Calculated properties

1. RbKVCl6 (C2): r²SCAN+U+rVV10 total magnetic moment per atom 0.11 μB per atom
2. La6RuRh2Pd (R3): r2SCAN small-sphere absorption in water over the 400–700 nm range 14 μm²/μm³, small-sphere absorption in water over the 700–1350 nm range 5.3 μm²/μm³
3. V3PtC (Imma): r2SCAN bare Drude plasma energy 2.27 eV, lowest plasmon frequency 11.07 eV, solar-weighted absorptance of an optically thick sample 42 %, visible light transmittance of a 10 nm film 20 %, average interband contribution to Im(ε) in the 800–2500 nm range 46
4. Y2Rh2Sn (C2/c): r2SCAN (remark: metallic, and in good metals electrons carry most of the heat) K/μ 3.25, longitudinal speed of sound 4.43 km s⁻¹, vt 2.07 km s⁻¹, Debye-averaged speed of sound 2.33 km s⁻¹, ΘD 250 K, lower limit of lattice thermal conductivity 0.62 W m⁻¹ K⁻¹
5. ScPdCuAu (F-43m): r2SCAN density of states at the Fermi level 0.47 per eV per atom
6. Ba2AuZn5 (Cmcm): r2SCAN hyperbolic spectral bandwidth Δ(ħω) 0.00 eV, average interband contribution to Im(ε) in the 800–2500 nm range 54
7. Ca2RuB10 (Pbam): r2SCAN average Bader volume per Ca atom 12.5 Å3, average Bader volume per Ru atom 17.2 Å3, average Bader volume per B atom 9.5 Å3
8. MgIn5 (P4/mmm): r2SCAN partial DOS of In 5s states at EF per eV and In atom 0.13, partial DOS of In 5p states at EF per eV and In atom 0.31
9. BaPd6In4 (P-6m2): r2SCAN number of 5p electrons per barium atom in filled states 5.9, barium 5p band centre (filled states only, Fermi level at zero) -13.48 eV, number of 4d electrons per palladium atom in filled states 9.4, palladium 4d band centre (filled states only, Fermi level at zero) -2.83 eV, number of 5s electrons per indium atom in filled states 1.2, indium 5s band centre (filled states only, Fermi level at zero) -5.69 eV
10. Ca2PdSn8 (P4/mmm): r2SCAN small-sphere absorption in water over the 400–700 nm range 11 μm²/μm³, small-sphere absorption in water over the 700–1350 nm range 2.0 μm²/μm³
11. Mg2Ni2PtZn5 (P4/mbm): r2SCAN calculated Eg 0.00 eV
12. Ti2Ni2Pd (P4/mbm): r2SCAN partial DOS of Ti 3d states at EF per eV and Ti atom 0.67, partial DOS of Ni 3d states at EF per eV and Ni atom 0.29, partial DOS of Pd 4d states at EF per eV and Pd atom 0.24
13. Cs4IrO4 (C2/m): r2SCAN me* 5.00 m0
14. RbV4S8 (C2/m): r2SCAN spontaneous magnetization 0.18 T, spin polarization P at the Fermi energy 81 %
15. K3Hg11 (Immm): r2SCAN wavelength at the reflectance minimum 570 nm, R_min at the reflectivity dip 44 %
16. Ce4N2Se3 (C2/c): r2SCAN bare plasma frequency ωpl 0.28 eV, root-mean-square Fermi velocity 0.81 ×10⁵ m/s, interconnect figure of merit ρλ 617 ×10⁻¹⁶ Ω m², ħω_p,min 0.22 eV, largest principal plasma frequency 0.33 eV, ρλ product along the best axis 474 ×10⁻¹⁶ Ω m²
17. lanthanum metaphosphate (LaP3O9) (C2221): r2SCAN band-gap shift per unit pressure 110 meV/GPa, calculated ∂Eg/∂(ln V) -7.43 eV, calculated volume deformation potential of the minimum direct band gap -7.39 eV, bulk modulus of elasticity 67.5 GPa
18. ordered Hg0.5Zn0.5S (Pmc21): r2SCAN rigidity modulus 22.9 GPa, Young's modulus E 61.7 GPa, Poisson's ratio 0.35, D_calc 6.08 g/cc, bulk modulus of elasticity 66.8 GPa, A^U 0.28
19. MgCdGeCl6 (P42nm): r²SCAN + spin-orbit coupling band gap Eg including spin-orbit coupling (r2SCAN) 3.61 eV
20. Ba2CaC6O6N6 (R-3): r2SCAN electric field gradient Vzz at Ba 13.4 ×10²¹ V/m², Ba quadrupolar asymmetry parameter ηQ 0.00, magnitude of CQ(Ba) 76.3 MHz, max. NQR freq. (Ba) 38.2 MHz, electric field gradient Vzz at Ca -2.85 ×10²¹ V/m², Ca quadrupolar asymmetry parameter ηQ 0.00
21. Au4Zn3 (R-3): r2SCAN volume 16.0 Å3/atom
22. YbOsF6 (Fm-3m): HSE06 calculated Eg^dir 0.89 eV
23. ScZrAu2Ga2 (P-6m2): r2SCAN wavelength at the reflectance minimum 470 nm, R_min at the reflectivity dip 43 %
24. Ca4As2Te (Fd-3m): r²SCAN+rVV10 volume 34.7 Å3/atom